[RPBE ΔSCF on r²SCAN+rVV10 geometries] bare Cu(111), C atom (bonded to O and Ni) of intact adsorbed Ni(CO)4, coverage 1.14 per nm² (remark: not checked against measurements): C 1s BE shift (adsorbate-free surface WF added, ref. C bound to O and Ni in Ni(CO)4 gas) = -2.63 eV
[r²SCAN molecular dynamics] bare MgO(100), one impact of a neutral 25 eV H atom, incident along the normal, on a line that passes 1.09 Å from O at the top and 1.11 Å from Mg at the top, slab at 0 K (remark: not checked against measurements; the slab is thin for this impact; one trajectory, not a mean): kinetic energy of the transmitted H = 20.18 eV, share of its energy that the transmitted H keeps = 80.7 %, exit angle of the transmitted H (from the normal) = 10 degrees, scattering angle of the transmitted H (from its incident direction) = 10 degrees
[r²SCAN on HSE06 geometries] alpha-Al2O3 (R-3c), La on Al's site next to interstitial H, charge 0, spin 1/2, about C1 symmetry, nucleus: La with 9 O at 2.14 to 2.89 Å and 1 H at 2.82 Å, part of the defect, 2.82 Å from the atom with the most spin (remark: this charge is never the stable one): spin-up minus spin-down electron count in the atom's Voronoi cell = -0.003 electrons
[rev-vdW-DF2] loss of one O atom from adsorbed O3 to the Ir(111) surface, leaving O2* and O*, at an oxygen precoverage of 5.8 atoms per nm², 1.03 nm² surface supercell (remark: this method missed its lab check on clean surfaces' barriers; any barrier to entering the layer is left out; no saddle was found on the path): maximum energy along the proposed reaction path, relative to the gas-phase reactant = -2.46 eV
[RPBE on r²SCAN geometries] hydroxylated monoclinic HfO2(-111) surface carrying 2.3 terminal and 2.3 bridging OH per nm², modified by F substitution of OH at 3.1 per nm², recoil ejection of HfF from the surface, outward-normal kick to the whole HfF group, 5 Hf-O and 1 Hf-F bonds to the surface, Hf 1.85 Å below the highest atom, 1.31 nm² cell, 0 K (remark: not checked against measurements): neutral HfF removal energy at frozen geometry = 18.09 eV
[HSE06 on r²SCAN geometries] amorphous Ga-Zn-O with Ga:Zn = 1:1, Zn atom (bonded to 4 O; 3.74 Å from the defect) at an O vacancy holding one H (charge +1; as H on metal; the missing O was bonded to 1 Ga and 2 Zn; nearest metals Ga at 1.7 Å, Zn at 2.0 Å, Zn at 2.2 Å, Zn at 2.9 Å and Zn at 3.8 Å) (remark: such values missed their lab check; a learned potential made the glass): QCC C_Q for Zn-67 = -12.6 MHz
[r²SCAN] CuAu-type InGaAs2, migration of the Se(As)–V(As) pair, an ordered alloy, path: the lowest for long-range travel within one plane, charge +2 (remark: the pair may not be bound; not checked against measurements): migration energy = 2.45 eV
[r²SCAN+rVV10] fluorinated ZnO(10-10) surface of wurtzite, 11.9 F per nm², Zr atom (in Cl3Zr; bonded to 3 Cl, and to 2 F and O of the surface) of reacted ZrCl4 (split into Cl3F2Zr (with F2 from the slab, on O and Zn) and Cl (on Zn)), at a coverage of 0.75/nm² (remark: the surface is metastable, as it has a lower form; other products may be lower): Zr-Cl bond length (min) = 2.34 Å, longest Zr–Cl bond = 2.71 Å, shortest adsorbate–surface Zr–F distance = 1.93 Å, maximum Zr–F bond distance to the substrate = 2.03 Å, d(Zr–O_surf) = 2.14 Å, z − z(top heavy atom of the adsorbate-free surface) = 0.3 Å
[r²SCAN] amorphous In2O3, O atom (bonded to 3 In; 3.56 Å from the defect) at an O vacancy with one H 2.5 Å away (charge -1; as H on metal; the missing O was bonded to 3 In; the metals nearest to the vacant site are In at 1.7 Å, In at 2.0 Å, In at 2.5 Å, In at 3.3 Å and In at 4.0 Å) (remark: such values missed their lab check; a learned potential made the glass; it may ionize in a larger cell; metals trap two of the electrons, and in HSE06 such forms are almost never as stable as charge +1): C_Q (e²qQ/h) of ¹⁷O = 5.24 MHz, asymmetry parameter η of the electric field gradient tensor = 0.19
[r²SCAN+rVV10] distorted cubic TaN(100) without adsorbates, Zn atom (bonded to 2 C, and to N and 2 Ta of the surface) of intact adsorbed ZnEt2, at a coverage of 0.65/nm² (remark: the thin slab distorts; the surface is metastable, as it has a lower form): Zn-C bond length (min) = 1.98 Å, longest Zn–C bond = 1.99 Å, d(Zn–N_surf) = 2.07 Å, d(Zn–Ta_surf) = 2.80 Å, z − z(top heavy atom of the adsorbate-free surface) = 1.7 Å
[RPBE//rev-vdW-DF2] the reaction SiH2Cl2* → SiH2Cl* + Cl* on Si-terminated CoSi2(111) precovered with 1.3 iPr-amd per nm², 1.49 nm² cell, iPr-amd: N,N'-diisopropylacetamidinate (remark: not checked against measurements): ΔE of reaction with adsorbates at infinite separation = 0.19 eV
[rev-vdW-DF2] clean rutile TiO2(110) slab, ordered monolayer of the phosphonic acid C11H25O4P (R-PO(OH)2 → RPO3H* + H*, R = 11-hydroxyundecyl, H* on a surface anion), molecular coverage 2.61 nm⁻², 1 per periodic cell (remark: not checked against measurements; sensitive to the slab's thickness): SAM formation energy per molecule vs the unfunctionalized surface and gas-phase precursor (negative if exothermic) = -3.45 eV, grafting energy per unit area from the vapour onto the ungrafted surface (negative = favourable) = -9.0 eV/nm²
[PBEsol ΔSCF on r²SCAN geometries] zinc-blende CdTe (F-43m), In on Cd's site next to a vacancy of Te, charge +1, atom: Cd with 3 Te at 2.76 to 2.77 Å, 3.5 Å from the defect (remark: such values missed their lab check, which had only other elements): ΔEB(Cd 3d) relative to the perfect crystal = 0.65 eV
[r²SCAN] zincblende indium arsenide (F-43m, cubic), Nb atom occupying an In lattice site, net charge: +1, unpaired electrons: 1: distance of the niobium atom from its nominal lattice position = 0.00 Å
[r²SCAN] OsSi (Pm-3m), free-standing 0.81 nm diameter [100] nanowire, 12 atoms per repeat, as Os6Si6 (remark: magnetic here, unlike the bulk, perhaps spuriously; functionals differ widely on its moments; its moments gain little, and may vanish with more k-points): N(EF) = 0.698 states/(eV atom)
[PBEsol on r²SCAN+rVV10 geometries] a free-standing (001) film of 6 cation layers cut from polar orthorhombic (Pca21) Hf0.5Zr0.5O2, polar axis c, Hf and Zr in alternate planes, 1×2 cell, with 1 × (O²⁻ added on the positive face and O²⁻ taken off on the negative face) per 53 Å² cell (remark: not checked against measurements; it may have no barrier to the lower form; rough, as the bare film leaves this phase; only metastable): per-pair energy of adding charges to the surfaces of the bare film (negative means energetically favourable) = 2.700 eV
[HISS] O vacancy near the HfO2/Ga-terminated GaAs(001) interface, 3.5 Å into the amorphous HfO2 from interface 2, the lower cation-terminated (001) face of GaAs against HfO2, at a site bonded to 2 Hf, Fermi level at the VBM of GaAs, against O2 molecules (remark: one site in one model; includes a wider rearrangement of the stack; the defect moves or rebonds away from this site; a lower structure may be missing; not checked against measurements): formation energy for a defect charge of +2 = 1.78 eV
[CCSD(T)//ωB97X-D3(BJ)] gas-phase reaction MoF5 + N2H4 → Mo(NH2NH)F4 + HF (remark: the same calculation in ωB97M-V missed its lab check on activation energies; its basis overbinds saddles with such heavy atoms, so the barrier is probably too low): enthalpy of activation at 298 K (doublet pathway, from separated reactants) = -51.4 kJ/mol
[r²SCAN with a full core hole] amorphous Ga-Zn-O with Ga:Zn = 1:2, O atom (neighbours Ga at 1.87 Å (which has 4 O), Ga at 1.91 Å (4 O), Ga at 2.01 Å (5 O), Zn at 2.37 Å (4 O); 2.94 Å from the defect) at an O vacancy (charge 0; the missing O was bonded to 1 Ga and 2 Zn; nearest metals Ga at 1.5 Å, Zn at 1.5 Å, Zn at 1.9 Å, Ga at 3.0 Å and Zn at 3.3 Å) (remark: such values missed their lab check; a learned potential made the glass): O K-edge NEXAFS onset shift referenced to the same atom without the defect = -0.28 eV, O K-edge absorption centroid shift relative to the same atom without the defect = -0.01 eV
[GGA-PBEsol] manganese at the coincidence-lattice interface of rhodium (111) with the nitrogen-terminated (111) face of TiN, one solute per 1.00 nm² of interface, lattice-matched at 16:13 surface cells with a 13.9° twist, mismatch strain of -0.4% and -0.4% taken up by TiN (remark: the same calculation in r2SCAN missed its lab check; an idealized interface, with no sites tried inside the TiN): Rice-Wang embrittlement energy per solute atom, signed negative for embrittlers and positive for cohesion enhancers, solute ending up on the TiN fracture surface = -0.20 eV
[r²SCAN] substitutional F on the O site in amorphous Ga-Zn-O (Ga:Zn = 1:5), on a threefold-coordinated O site with Ga (1.82, 1.84 Å) and Zn (1.98 Å) neighbors in the pristine host (remark: a learned potential made the glass; not checked against measurements; one site in one model): Fermi level, counted upwards from the conduction band minimum, at which the ion takes two electrons and parts into a neutral O vacancy and a distant ion (charge +1) = 0.60 eV
[DD-r²SCAN] HfSiO4 (I41/amd), Si on Hf's site next to Ti on Hf's site, in its lowest form at each charge (remark: the supercell may bias an open shell's anisotropy; not checked against measurements): lowest principal value of the elastic dipole tensor for q = +1, EF = E_VBM (positive = expansive) = -34.1 eV, second-largest principal value of the elastic dipole tensor Pij at q = +1 with the Fermi level at the valence band edge (positive sign for expansion) = -27.2 eV, largest principal elastic dipole component, q = +1, Fermi level referenced to and set at the VBM (positive sign for lattice dilation) = -11.7 eV
[LAK on r²SCAN geometries] amorphous In-Ga-Zn oxide (In:Ga:Zn = 1:1:4), O atom (bonded to 2 In and 2 Zn; 3.07 Å from the defect) at an O vacancy holding two H (charge 0; as two H on metals; the missing O was bonded to 1 In, 1 Ga and 2 Zn; nearest metals Ga at 1.8 Å, Zn at 2.1 Å, In at 2.4 Å, Zn at 2.6 Å and Ga at 3.3 Å) (remark: such values missed their lab check; a learned potential made the glass; the sign means little, as η is near 1): C_Q (e²qQ/h) of ¹⁷O = 2.27 MHz
[RPBE] a 3-atom Nb cluster on TiN(111), with a full layer of F in the places of the next N, lowest form found, including any reaction with the surface (remark: the same calculation in r2SCAN+rVV10 missed its lab check; it reacts with the surface, and a lower structure may well be missing; an idealized termination): binding energy per atom relative to isolated adatoms (positive = bound) = 1.86 eV, energy per metal atom referenced to the bulk phase of the metal = 1.95 eV, average binding energy per atom of the supported cluster, free-atom reference (positive = bound) = 4.43 eV